When Ni3RhSe8 [P-3m1] is calculated with r2SCAN+D3(BJ), the density of states within about 0.4 eV of the Fermi energy is 0.359 states/eV per atom.